Simulation summary

| crystal | case | functional | remark | calculated mean energy of the second-lowest minority-spin Sn p level in the gap (above the valence band edge) [eV] | calculated bottom of the second-lowest minority-spin Sn p level in the gap (above the valence band edge) [eV] | calculated top of the second-lowest minority-spin Sn p level in the gap (above the valence band edge) [eV] | filling of the second-lowest minority-spin Sn p level in the gap [%] | share on Sn of the second-lowest minority-spin Sn p level in the gap [%] |
|---|---|---|---|---|---|---|---|---|
| N-site-doped GaN (P63mc, [Sn]/([Sn]+[N]) = 2.78%, N_Sn = 1.2×10²¹ cm⁻³) | periodically repeated neutral dopants, lattice constants fixed at the undoped r2SCAN values, no SOC | HSE06 on r2SCAN geometries | not checked against measurements | 2.57 | 2.48 | 2.71 | 20 | 35 |